Calculations on a random alloy of CuW0.125Mo0.875O4 (P-1) with r²SCAN yield a formation energy from the elements of -1.7 eV/atom.

Calculations on a fluorine-for-oxygen substitution paired with a missing oxygen atom in MgO with r²SCAN yield a binding energy (> 0 is attractive) for (F$_{\mathrm{O}}$–V$_{\mathrm{O}}$) (q = +3) formed from F$_{\mathrm{O}}$ (q = +1) + V$_{\mathrm{O}}$ (q = +2) of -0.85 eV, a binding energy (> 0 is attractive) for (F$_{\mathrm{O}}$–V$_{\mathrm{O}}$) (q = +2) formed from F$_{\mathrm{O}}$ (q = +1) + V$_{\mathrm{O}}$ (q = +1) of -0.44 eV and a binding energy (> 0 is attractive) for (F$_{\mathrm{O}}$–V$_{\mathrm{O}}$) (q = +1) formed from F$_{\mathrm{O}}$ (q = +1) + V$_{\mathrm{O}}$ (q = 0) of 0.04 eV.

Calculations on a vacancy of Hf next to a vacancy of O in monoclinic HfO2 (P21/c) with HSE06 (remark: v_Hf–v_O(-4) may not be converged) yield a (3-/4-) thermodynamic transition level above the valence band edge of 5.63 eV and a (3-/4-) thermodynamic transition level below the conduction band edge of 0.06 eV.

With r2SCAN with HSE06 band edges, we obtain for a sulfur self-interstitial in cubic MgZn$_{3}$S$_{4}$ (P-43m) a zero-phonon line energy E$_{ZPL}$ for capture of an electron by the defect with charge +1 of 2.99 eV, a d$_{FC}$ (electron capture, initial charge state +1) of 0.42 eV, a mean energy of the phonons coupled to electron capture by a center of charge +1 of 38 meV, a lower bound on the Huang–Rhys factor S for electron capture in charge state +1 of 11.1, a classical energy barrier to non-radiative electron capture by the defect in charge state +1 of 3.89 eV and a peak emission energy E$_{em}$ for electron capture at charge +1 (if radiative) of 2.57 eV.